{"formula": "BiSeCl", "sg": "P2₁/m, #11", "xc": "rVV10", "Voigt–Reuss–Hill shear modulus [GPa]": 12.02, "Young's modulus (Voigt–Reuss–Hill average) [GPa]": 31.08, "ν (Hill average)": 0.293}
{"formula": "AuCs₅P₂", "sg": "R-3m, #166", "xc": "HSE06", "Voigt–Reuss–Hill shear modulus [GPa]": 6.30, "Young's modulus (Voigt–Reuss–Hill average) [GPa]": 16.85, "C11 [GPa]": 28.28, "C12 [GPa]": 15.22, "C13 [GPa]": 6.84, "C33 [GPa]": 40.46}
{"formula": "Mn₃Mo₂CrFe₆", "sg": "Immm, #71", "xc": "PET-OMat-S (machine-learned potential)", "Voigt–Reuss–Hill shear modulus [GPa]": 74.22, "Young's modulus (Voigt–Reuss–Hill average) [GPa]": 194.7, "frequency of the highest optical mode at Γ in the computed cell [1/cm]": 288.4, "ΔE_mix vs. Fm-3m Fe₂CrMn and Fm-3m Fe₂MoMn [meV atom⁻¹]": 8.428, "ν (Hill average)": 0.311, "isotropic aggregate VP [km s⁻¹]": 5.631}
{"formula": "Co₂HfP₂", "sg": "P-3m1, #164", "xc": "PET-OMat-S (machine-learned potential)", "Voigt–Reuss–Hill shear modulus [GPa]": 75.88, "Young's modulus (Voigt–Reuss–Hill average) [GPa]": 199.2, "C11 [GPa]": 260.8, "C12 [GPa]": 129.1, "C13 [GPa]": 135.8, "C33 [GPa]": 271.6}
{"formula": "InAu₂Y", "sg": "P6₃/mmc, #194", "xc": "MACE-MPA-0 (machine-learned potential)", "Voigt–Reuss–Hill shear modulus [GPa]": 36.69, "Young's modulus (Voigt–Reuss–Hill average) [GPa]": 97.06, "C11 [GPa]": 146.0, "C12 [GPa]": 76.99, "C13 [GPa]": 61.75, "C33 [GPa]": 132.0}
{"formula": "Na3CrSiCO7", "sg": "P21/m", "xc": "r2SCAN", "Voigt–Reuss–Hill shear modulus [GPa]": 33.66, "Young's modulus (Voigt–Reuss–Hill average) [GPa]": 88.95, "maximum local spin moment [μB]": 2.524, "ν (Hill average)": 0.321, "isotropic aggregate VP [km s⁻¹]": 6.468, "polycrystalline transverse sound velocity [km s⁻¹]": 3.318}
{"formula": "Ag₂MgSiTe₄", "sg": "I-42m, #121", "xc": "PET-OMAD-S (machine-learned potential)", "Voigt–Reuss–Hill shear modulus [GPa]": 15.97, "Young's modulus (Voigt–Reuss–Hill average) [GPa]": 42.71, "C11 [GPa]": 60.20, "C12 [GPa]": 42.87, "C13 [GPa]": 33.29, "C33 [GPa]": 55.90}
{"formula": "Pd₃MgSr₃", "sg": "Cmcm, #63", "xc": "PET-MAD-S 1.6 (machine-learned potential)", "Voigt–Reuss–Hill shear modulus [GPa]": 20.50, "Young's modulus (Voigt–Reuss–Hill average) [GPa]": 53.67, "ν (Hill average)": 0.309, "isotropic aggregate VP [km s⁻¹]": 3.670, "polycrystalline transverse sound velocity [km s⁻¹]": 1.930, "Debye temperature ΘD from the average sound velocity [K]": 216.5}
{"formula": "Bi₂PtRuTi₂", "sg": "I-42d, #122", "xc": "MACE-MPA-0 (machine-learned potential)", "Voigt–Reuss–Hill shear modulus [GPa]": 19.84, "Young's modulus (Voigt–Reuss–Hill average) [GPa]": 56.36, "C11 [GPa]": 169.7, "C12 [GPa]": 96.23, "C13 [GPa]": 92.54, "C33 [GPa]": 161.7}
{"formula": "ordered Mg₀.₅Hg₀.₅Te", "sg": "Pmn2₁, #31", "xc": "PET-OMAD-S (machine-learned potential)", "Voigt–Reuss–Hill shear modulus [GPa]": 8.68, "Young's modulus (Voigt–Reuss–Hill average) [GPa]": 24.13, "ν (Hill average)": 0.391, "isotropic aggregate VP [km s⁻¹]": 2.868, "polycrystalline transverse sound velocity [km s⁻¹]": 1.216, "Debye temperature ΘD from the average sound velocity [K]": 126.4}
{"formula": "Ba2IrAuGe", "sg": "P4/nmm", "xc": "PET-MAD-S 1.6 (machine-learned potential)", "Voigt–Reuss–Hill shear modulus [GPa]": 12.86, "Young's modulus (Voigt–Reuss–Hill average) [GPa]": 34.48, "C11 [GPa]": 80.25, "C12 [GPa]": 31.22, "C13 [GPa]": 18.02, "C33 [GPa]": 46.55}
{"formula": "Ru₉ZrHf₂C₃", "sg": "P-3m1, #164", "xc": "SevenNet-l3i5 (machine-learned potential)", "Voigt–Reuss–Hill shear modulus [GPa]": 76.77, "Young's modulus (Voigt–Reuss–Hill average) [GPa]": 209.5, "frequency of the highest optical mode at Γ in the computed cell [1/cm]": 512.3, "ΔE_mix vs. Pm-3m HfRu₃C and Pm-3m ZrRu₃C [meV atom⁻¹]": 0.533, "ν (Hill average)": 0.365, "isotropic aggregate VP [km s⁻¹]": 5.659}
{"formula": "ordered In₀.₄Ga₀.₂Al₀.₄As", "sg": "C2/m, #12", "xc": "PET-MAD-S 1.6 (machine-learned potential)", "Voigt–Reuss–Hill shear modulus [GPa]": 37.18, "Young's modulus (Voigt–Reuss–Hill average) [GPa]": 95.48, "frequency of the highest optical mode at Γ in the computed cell [1/cm]": 220.9, "ν (Hill average)": 0.284, "isotropic aggregate VP [km s⁻¹]": 4.542, "polycrystalline transverse sound velocity [km s⁻¹]": 2.494}
{"formula": "MoRu4Al3", "sg": "I4/mmm", "xc": "MACE-MPA-0 (machine-learned potential)", "Voigt–Reuss–Hill shear modulus [GPa]": 128.4, "Young's modulus (Voigt–Reuss–Hill average) [GPa]": 329.2, "C11 [GPa]": 438.8, "C12 [GPa]": 160.3, "C13 [GPa]": 168.0, "C33 [GPa]": 396.5}
{"formula": "Cu₃Au₂", "sg": "Immm, #71", "xc": "MACE-MPA-0 (machine-learned potential)", "Voigt–Reuss–Hill shear modulus [GPa]": 32.73, "Young's modulus (Voigt–Reuss–Hill average) [GPa]": 90.41, "ν (Hill average)": 0.381, "isotropic aggregate VP [km s⁻¹]": 3.582, "polycrystalline transverse sound velocity [km s⁻¹]": 1.569, "Debye temperature ΘD from the average sound velocity [K]": 215.8}
{"formula": "CsKAgSb", "sg": "Ama2", "xc": "PET-OMat-S (machine-learned potential)", "Voigt–Reuss–Hill shear modulus [GPa]": 6.37, "Young's modulus (Voigt–Reuss–Hill average) [GPa]": 16.63, "ν (Hill average)": 0.306, "isotropic aggregate VP [km s⁻¹]": 2.339, "polycrystalline transverse sound velocity [km s⁻¹]": 1.238, "Debye temperature ΘD from the average sound velocity [K]": 120.3}
{"formula": "Ni₃CoFe", "sg": "Cm, #8", "xc": "MEAM (force field)", "Voigt–Reuss–Hill shear modulus [GPa]": 83.43, "Young's modulus (Voigt–Reuss–Hill average) [GPa]": 218.6, "frequency of the highest optical mode at Γ in the computed cell [1/cm]": 289.8, "ΔE_mix vs. C2/m Fe₂Ni₃ and C2/m Co₂Ni₃ [meV atom⁻¹]": -7.806, "ν (Hill average)": 0.310, "isotropic aggregate VP [km s⁻¹]": 5.934}
{"formula": "SrBa₃O₃", "sg": "R3m, #160", "xc": "PBEsol", "Voigt–Reuss–Hill shear modulus [GPa]": 11.14, "Young's modulus (Voigt–Reuss–Hill average) [GPa]": 30.34, "frequency of the highest optical mode at Γ in the computed cell [1/cm]": 346.1, "ΔE_mix vs. P-43m Ba₄O₃ and P-43m Sr₄O₃ [meV atom⁻¹]": 6.192, "ν (Hill average)": 0.362, "isotropic aggregate VP [km s⁻¹]": 3.411}
{"formula": "AlTlCu₂S₄", "sg": "I-4, #82", "xc": "PBEsol", "Voigt–Reuss–Hill shear modulus [GPa]": 27.48, "Young's modulus (Voigt–Reuss–Hill average) [GPa]": 73.63, "C11 [GPa]": 99.61, "C12 [GPa]": 64.79, "C13 [GPa]": 65.70, "C33 [GPa]": 97.87}
{"formula": "OsLaRb₂O₆", "sg": "Fm-3m, #225", "xc": "MACE-MPA-0 (machine-learned potential)", "Voigt–Reuss–Hill shear modulus [GPa]": 46.36, "Young's modulus (Voigt–Reuss–Hill average) [GPa]": 120.8, "C11 [GPa]": 187.6, "C12 [GPa]": 59.09, "C44 [GPa]": 37.18, "ν (Hill average)": 0.302}
{"formula": "GaZn₂Ti₃", "sg": "P4/mmm, #123", "xc": "SevenNet-l3i5 (machine-learned potential)", "Voigt–Reuss–Hill shear modulus [GPa]": 37.56, "Young's modulus (Voigt–Reuss–Hill average) [GPa]": 102.4, "C11 [GPa]": 168.8, "C12 [GPa]": 89.40, "C13 [GPa]": 115.2, "C33 [GPa]": 150.7}
{"formula": "HfLi₂K₂Se₄", "sg": "C2/m, #12", "xc": "PBEsol", "Voigt–Reuss–Hill shear modulus [GPa]": 21.18, "Young's modulus (Voigt–Reuss–Hill average) [GPa]": 52.56, "ν (Hill average)": 0.241, "isotropic aggregate VP [km s⁻¹]": 3.673, "polycrystalline transverse sound velocity [km s⁻¹]": 2.145}
{"formula": "Tl₂LaAcTe₄", "sg": "P2/m, #10", "xc": "HSE06", "Voigt–Reuss–Hill shear modulus [GPa]": 16.22, "Young's modulus (Voigt–Reuss–Hill average) [GPa]": 40.76, "ν (Hill average)": 0.257, "isotropic aggregate VP [km s⁻¹]": 2.708, "polycrystalline transverse sound velocity [km s⁻¹]": 1.549, "Debye temperature ΘD from the average sound velocity [K]": 150.5}
{"formula": "ordered MgGe₀.₅Si₀.₅O₃", "sg": "P2₁/c, #14", "xc": "SevenNet-l3i5+D3(BJ) (machine-learned potential)", "Voigt–Reuss–Hill shear modulus [GPa]": 129.5, "Young's modulus (Voigt–Reuss–Hill average) [GPa]": 321.0, "ν (Hill average)": 0.239, "isotropic aggregate VP [km s⁻¹]": 9.000, "polycrystalline transverse sound velocity [km s⁻¹]": 5.268, "Debye temperature ΘD from the average sound velocity [K]": 844.6}
{"formula": "Rh4Cu", "sg": "R-3m", "xc": "PET-OMAD-S (machine-learned potential)", "Voigt–Reuss–Hill shear modulus [GPa]": 138.6, "Young's modulus (Voigt–Reuss–Hill average) [GPa]": 352.4, "C11 [GPa]": 483.9, "C12 [GPa]": 161.5, "C13 [GPa]": 139.4, "C33 [GPa]": 462.1}
{"formula": "ZnS", "sg": "C222, #21", "observed": "ZnS (F-43m): Young's modulus 74.5 GPa (Cleartran grade); ZnS (sphalerite, F-43m): Poisson's ratio 0.29 (CVD material); ZnS (β, F-43m): shear modulus 31.8 GPa (polycrystal)", "xc": "rVV10", "Voigt–Reuss–Hill shear modulus [GPa]": 38.55, "Young's modulus (Voigt–Reuss–Hill average) [GPa]": 98.96, "ν (Hill average)": 0.284}
{"formula": "RuCo₂Ir₁₂", "sg": "I4/m, #87", "xc": "PET-OMat-S (machine-learned potential)", "Voigt–Reuss–Hill shear modulus [GPa]": 196.6, "Young's modulus (Voigt–Reuss–Hill average) [GPa]": 485.0, "C11 [GPa]": 535.7, "C12 [GPa]": 174.6, "C13 [GPa]": 202.1, "C33 [GPa]": 498.8}
{"formula": "ordered AlTa₀.₅Nb₀.₅O₄", "sg": "P2, #3", "xc": "MACE-MPA-0+D3(BJ) (machine-learned potential)", "Voigt–Reuss–Hill shear modulus [GPa]": 88.95, "Young's modulus (Voigt–Reuss–Hill average) [GPa]": 231.8, "frequency of the highest optical mode at Γ in the computed cell [1/cm]": 812.1, "ν (Hill average)": 0.303, "isotropic aggregate VP [km s⁻¹]": 7.141, "polycrystalline transverse sound velocity [km s⁻¹]": 3.796}
{"formula": "Al₄Cu₂Ag", "sg": "R-3m, #166", "xc": "EAM (force field)", "Voigt–Reuss–Hill shear modulus [GPa]": 32.91, "Young's modulus (Voigt–Reuss–Hill average) [GPa]": 88.40, "C11 [GPa]": 153.0, "C12 [GPa]": 78.16, "C13 [GPa]": 65.78, "C33 [GPa]": 126.8}
{"formula": "AuCa₆Sb₂", "sg": "P-62m, #189", "xc": "PET-OMat-S (machine-learned potential)", "Voigt–Reuss–Hill shear modulus [GPa]": 21.38, "Young's modulus (Voigt–Reuss–Hill average) [GPa]": 53.48, "C11 [GPa]": 63.53, "C12 [GPa]": 23.63, "C13 [GPa]": 22.16, "C33 [GPa]": 59.44}
{"formula": "FeVTi₂", "sg": "P4/mmm, #123", "xc": "SevenNet-l3i5 (machine-learned potential)", "Voigt–Reuss–Hill shear modulus [GPa]": 39.82, "Young's modulus (Voigt–Reuss–Hill average) [GPa]": 110.5, "C11 [GPa]": 251.7, "C12 [GPa]": 131.8, "C13 [GPa]": 128.6, "C33 [GPa]": 202.2}
{"formula": "V2MoO6", "sg": "P42/mnm", "xc": "PET-OMat-S (machine-learned potential)", "remark": "doubtful: it relaxed to a cell whose proportions differ from the given one's by over 8%", "Voigt–Reuss–Hill shear modulus [GPa]": 96.42, "Young's modulus (Voigt–Reuss–Hill average) [GPa]": 251.6, "C11 [GPa]": 291.3, "C12 [GPa]": 187.7, "C13 [GPa]": 150.2, "C33 [GPa]": 373.8}